DFT results

Calculations on an O atom (bonded to 3 Si of the surface) of reacted O3 (split into 2 × O (on Si) and O (on Co and Si)) on clean CoSi2(111) surface with Si–Co–Si trilayer termination (at a coverage of 0.91/nm²) with r²SCAN ΔSCF on r²SCAN+rVV10 geometries (remark: not checked against measurements; other products may be lower) yield a core-level O 1s binding-energy shift (relative to O bonded to 2 O in gaseous O3, after adding the adsorbate-free surface's work function) of -10.72 eV, an initial-state part of the O 1s shift (relative to O bonded to 2 O in gaseous O3, after adding the adsorbate-free surface's work function) of -6.36 eV and a final-state (screening) part of the O 1s shift (relative to O bonded to 2 O in gaseous O3, after adding the adsorbate-free surface's work function) of -4.36 eV. Calculations on TiO2:Sn (rutile, 1 Sn_Ti in 8 f.u.) ((110)-oriented film under 0% epitaxial strain, C2/m symmetry, axes of the ideal rutile cell, a ≤ b) with DFT-PBEsol (remark: the same calculation in PBEsol on the r2SCAN+rVV10 structure missed its lab check) yield an optical dielectric constant ε_opt (E ∥ a) of 6.68, a b-axis optical permittivity of 6.68 and an optical permittivity ε∞ along c of 8.01. With rev-vdW-DF2, we obtain for the splitting of surface-bound SiHF3 into surface-bound SiHF2 and one fluorine adatom on the silicon/titanium-terminated (131) face of C54 TiSi2 (a-axis shortest, c-axis longest) (remark: this method missed its lab check; the barrier may be too low, as DFT didn't follow the whole path) a barrier height from the adsorbed reactant to the transition state of 0.06 eV and an ETS relative to the gas-phase reactant of -1.21 eV. With r²SCAN-D4//ωB97X-D3(BJ), we obtain for the gas-phase dissociative electron attachment e⁻ + BH2(NEt2) → BH(NEt2) + H⁻ (remark: not checked against measurements) a minimum energy thermochemically required for the reaction at 0 K of 3.61 eV. With CCSD(T)//ωB97X-D3(BJ), we obtain for the gas-phase dissociative electron attachment e⁻ + AlEt3 → AlEt2⁻ + C2H5 (remark: not checked against measurements) a minimum energy thermochemically required for the reaction at 0 K of 2.21 eV. With LAK, we obtain for MoNi3 [Pmmn] (r2SCAN structure, axes a < c < b) a ρλ along the a axis at constant λ of 20.4 ×10⁻¹⁶ Ω m², a (ρ₀λ)_b, constant mean free path of 4.88 ×10⁻¹⁶ Ω m², a resistivity–mean free path product for transport along c, constant-λ approximation of 28.9 ×10⁻¹⁶ Ω m² and a resistivity-mean free path product ρλ in the constant-λ approximation (from the orientationally averaged conductivity) of 10.4 ×10⁻¹⁶ Ω m². Calculations on P_i migration in 4H-SiC (path: the lowest for long-range travel within one plane, charge -1) with DFT-r2SCAN (remark: a rival form or path lies close; not checked against measurements) yield a migration volume (positive if pressure raises the barrier) of -3.9 Å3, a strain derivative of the migration barrier for biaxial strain in the (001) plane (tensile positive) of 167 meV/%, a lower limit over orientations of the slope of hopping barrier versus tensile strain, uniaxial loading along [100] of -21 meV/% and a max. dE_m/dε over orientations (uniaxial stress ∥ [100], tensile ε > 0) of 153 meV/%. With ωB97M-V//ωB97X-D3(BJ), we obtain for gaseous GaH3(CO) (name: carbonyltrihydridogallium) a ΔE_relax (cation, neutral geometry → cation geometry) of -0.95 eV. Calculations on tetragonal Al3V [I4/mmm] (off-stoichiometric, +0.2 at.% V, Strukturbericht D0_22) with PBEsol + dilute-defect thermodynamics (remark: the same calculation in r2SCAN missed its lab check on diffusion in compounds; a lower path may exist; uses lower magnetic states in which it wasn't relaxed) yield a Q2V,eff (⟂ c, 300 °C), E_f,2V + Em,2V of 5.60 eV. Calculations on a Ga atom (with a share of the trapped electrons; neighbours O at 1.87, 1.91 and 1.96 Å; nearest metal Zn at 2.45 Å; 3.39 Å from the defect) at an O vacancy (charge 0; the missing O was bonded to 2 In and 1 Ga; nearest metals In at 2.4 Å, In at 2.5 Å, Ga at 3.1 Å, Ga at 3.4 Å and In at 3.5 Å) in underdense amorphous InGaZnO4 of density 5.24 g/cm³ with LAK ΔSCF on r²SCAN geometries (remark: not checked against measurements; a learned potential made the glass) yield a Ga 2p XPS binding energy shift vs. the mean over Ga atoms in the defect-free film of -0.69 eV. Calculations on the reaction O-H* + HfCp2Cl2 → O-Hf(C5H5)Cl2* + CpH (HfCp2Cl2 = dichlorobis(cyclopentadienyl)hafnium) at a full inhibitor layer of bis(dimethylamino)dimethylsilane (bound by SiMe2(NMe2)2 + H* → SiC4H12N* + C2H7N; 2.1 per nm²) on amorphous SiO2 with 4.1×10¹⁴ OH/cm² (slab cell with a surface area of 1.45 nm²) with r²SCAN+rVV10 (remark: not checked against measurements; one patch of a glass that a learned potential made; the slab has a lower form) yield an apparent barrier (transition state vs. separated reactants) of 1.51 eV, an activation energy Ea referenced to the adsorbed state of 2.37 eV, an ETS(inhibited) − ETS(uninhibited), each at its best site of 1.44 eV, a reaction energy from the separated reactants to the adsorbed products of 0.97 eV and an E(separated products) − E(separated reactants) of 0.44 eV. With DFT-r2SCAN, we obtain for P at the Mo(110)/TiN(111) coincidence interface with N-terminated TiN (A = 0.98 nm² per solute, coincidence lattice of 14:13 surface meshes, azimuthal rotation 0.8°, TiN strained by 0.2% and -2.7%) (remark: not checked against measurements; an idealized interface, with no sites tried inside the TiN) a solute segregation energy to the lowest-energy site from a substitutional site in bulk Mo (negative if bound) of -0.52 eV. With DFT-r2SCAN, we obtain for Al vacancy in ZrAl [Cmcm] (remark: this method missed its lab check on diffusion in compounds; uses lower magnetic states in which it wasn't relaxed) a migration barrier along the a axis of 2.20 eV, a Qa (E_f + Em), stoichiometric crystal at 300 °C of 4.36 eV, a migration energy Em (∥ c) of 1.12 eV and a defect formation energy plus migration barrier along the c axis, stoichiometric crystal at 300 °C of 3.29 eV. With DFT-HSE06, we obtain for polar orthorhombic (Pca21) Hf0.5Zr0.5O2 with Al on 6.25% of the cation sites, compensating vacancies on 1.56% of the O sites and uncompensated vacancies on 3.12% of the O sites (stress-free, one quasi-random Hf15Zr15Al2O61 cell) (remark: not checked against measurements) an a of 5.225 Å, a lattice parameter b of 5.016 Å and a unit-cell edge c of 5.044 Å. With LAK on r²SCAN geometries, we obtain for an O atom (bonded to 1 Ga and 3 Zn; to 1 Ga and 2 Zn without the defect; 3.07 Å from the defect) at an O vacancy (charge +2; the missing O was bonded to 2 Ga and 2 Zn; nearest metals Ga at 2.1 Å, Zn at 2.4 Å, Zn at 2.8 Å, Ga at 3.0 Å and Zn at 3.4 Å) in amorphous GaZnO_x (Ga/Zn = 1/2) (remark: such values missed their lab check; a learned potential made the glass; includes a lasting rearrangement of the glass) a ¹⁷O NMR quadrupolar coupling parameter C_Q of 1.55 MHz. Calculations on dissociation of adsorbed SiHI into SiH* and I* on Si-terminated TaSi2(10-12) with harmonic transition-state theory on optB88-vdW//rev-vdW-DF2 (remark: the same calculation in rev-vdW-DF2 missed its lab check on barriers; the surface itself rearranges) yield a log10 of the reverse rate constant in s⁻¹ at 300 °C, per site at unit coverages of 3.8. Calculations on the reaction 3/2 Mo(s) + MoCl5(g) → 5/2 MoCl2(s) with RPBE//rev-vdW-DF2 (remark: this method missed its lab check, putting depositions too far uphill) yield an electronic contribution to the reaction energy of -1.74 eV, a Gibbs free energy change at 200 °C for gaseous reactants and products each at 1 bar of -0.52 eV, a Gibbs free energy change at 300 °C for gaseous reactants and products each at 1 bar of -0.28 eV and a Gibbs free energy change at 400 °C for gaseous reactants and products each at 1 bar of -0.04 eV. With DD-PBE0 on HSE06 geometries, we obtain for an In substitutional complexed with a C interstitial defect in Si (charge 0, spin 1/2, about Cs symmetry, nucleus: Si with 1 C at 1.83 Å, 3 Si at 2.33 to 2.48 Å and 1 In at 2.74 Å, 1.83 Å from the atom with the most spin) (remark: sensitive to the k-mesh) a Voronoi spin population of the atom of 0.016 electrons. Calculations on molybdenum interstitial in amorphous Ta2O5 (charge state +2, ground-state site in each structural model, averaged over models) with DFT-r2SCAN (remark: a learned potential made the glass) yield a Mo Bader charge of 1.69 e and a net spin moment of 2.7 Bohr magnetons. With RPA@PBEsol//r²SCAN+rVV10, we obtain for HF/diamond(111) with 1 ML of H atop the surface C atoms (molecular adsorption, coverage 1.14 nm⁻²) (remark: not checked against measurements) a ΔE_ads (negative means binding) of -0.03 eV. With r²SCAN + SOC, we obtain for rhombohedral Mg3In [R-3m] (r2SCAN-relaxed structure) a ρλ along the a axis at constant λ of 13.2 ×10⁻¹⁶ Ω m², a resistivity–mean free path product for transport along c, constant-λ approximation of 12.9 ×10⁻¹⁶ Ω m² and a resistivity-mean free path product ρλ in the constant-λ approximation (from the orientationally averaged conductivity) of 13.1 ×10⁻¹⁶ Ω m². Calculations on gaseous Te(vinyl)Cl (name: chloro(vinyl)tellurium) with binary-encounter-Bethe (BEB) theory on Hartree-Fock orbitals with an ωB97M-V threshold (remark: not checked against measurements) yield a total electron ionization cross section at 70 eV of 12.8 Å², a total electron ionization cross section at 100 eV of 12.1 Å², a total electron ionization cross section at 200 eV of 9.13 Å², a total electron ionization cross section at 500 eV of 5.17 Å² and a total electron ionization cross section at 1000 eV of 3.08 Å². With DFT-r2SCAN, we obtain for polar o-HfO2 with 6.25% of the cations replaced by Mg and 3.12% of the O sites left vacant as compensation ((111) film, 0% biaxial strain, one Hf30Mg2O62 SQS) (remark: not checked against measurements) an a of 5.231 Å, a lattice parameter b of 5.040 Å and a unit-cell edge c of 5.061 Å. Calculations on an O atom (bonded to 3 Ga; 3.73 Å from the defect) at an O vacancy holding two H (charge 0; as two H on metals; the missing O was bonded to 3 In and 1 Zn; nearest metals Zn at 2.1 Å, In at 2.2 Å, In at 2.3 Å, In at 2.5 Å and Zn at 3.1 Å) in amorphous InGaZnO_x (In/Ga/Zn molar ratio 4/2/3) with DFT-r2SCAN (remark: such values missed their lab check; a learned potential made the glass) yield a ¹⁷O NMR quadrupolar coupling parameter C_Q of 4.75 MHz and a quadrupolar asymmetry parameter ηQ of 0.34. With binary-encounter-Bethe (BEB) theory on Hartree-Fock orbitals with an ωB97M-V threshold, we obtain for gaseous Nb(OH)3 (name: trihydroxoniobium) (remark: not checked against measurements; Hartree-Fock's electronic state may differ from DFT's; a ground state's spin is unsure) a maximum total electron ionization cross section σ_max of 10.7 Å² and an electron energy at which the ionization cross section peaks of 82 eV. Calculations on MoO(NH2)Cl3* → MoO(HCl)(NH)Cl2* on the Mo/N-terminated β-Mo2N(001) surface with RPBE//rev-vdW-DF2 (remark: this method puts whole depositions too far uphill) yield an energy of reaction with all species adsorbed separately of 1.33 eV. With DFT-r2SCAN, we obtain for Ti substituting for Si at the coherent interface of C54 TiSi2(001) with O-terminated α-quartz SiO2(0001) (substituting for Si 1.3 Å from the interface plane, one antisite atom per 0.59 nm², matched at 1:1 surface cells, rotated by 0.1°, SiO2 strained by -2.9% and -3.4%, with a the shortest axis and c the longest) (remark: not checked against measurements; an idealized interface, with no sites tried inside the SiO2) a segregation energy E_seg (zero: solute substituting in bulk TiSi2, negative: bound) of -1.12 eV. Calculations on the reaction Hf(NMe2)4 → C8H23HfN4* + H* (by C-H scission; Hf(NMe2)4 = tetrakis(dimethylamido)hafnium) at a full inhibitor layer of butanethiol (bound by BuSH → C4H9S* + ½ H2; 5.7 per nm²), less one molecule per cell, on bare Ru(0001) surface (cell footprint 1.57 nm², gas pressure set to 10 Pa) with transition-state theory on r²SCAN+rVV10 (remark: not checked against measurements; a product has no bond to the surface, and might desorb; an unconfirmed saddle; assumes that the H is carried off; with estimated vibrations) yield a log10 of the net turnover frequency in s⁻¹ at 150 °C, neglecting competing reactions of -23.7, a log10 of the net turnover frequency in s⁻¹ at 250 °C, neglecting competing reactions of -20.5 and a log10 of the net turnover frequency in s⁻¹ at 350 °C, neglecting competing reactions of -18.2. With ωB97M-V//ωB97X-D3(BJ), we obtain for gaseous BMe(NMe2)2 (name: bis(dimethylamino)(methyl)borane) a ΔE_relax (cation, neutral geometry → cation geometry) of -0.14 eV. With rev-vdW-DF2, we obtain for SiH3(NMe2) adsorbed on bare NiSi(010), in the setting Pnma, whose b is the shortest axis (coverage 0.89 per nm², intact) (remark: not checked against measurements; may include a relaxation of the slab itself; the thin slab distorts; the surface is metastable, as it has a lower form) a ΔE_ads (negative means binding) of -1.91 eV. Calculations on a free pair of neutral technetium and iodine atoms (pair energy minus the sum of the isolated-atom energies, lowest state found) with scalar-relativistic ωB97M-V (remark: not checked against measurements) yield a two-body interaction energy at 2.4 Å separation of -2.671 eV. With ωB97M-V//ωB97X-D3(BJ), we obtain for gaseous CCl (name: chloromethylidyne radical) a ΔE_relax (cation, neutral geometry → cation geometry) of -0.25 eV and an energy change of the anion on relaxation from the neutral geometry of -0.28 eV.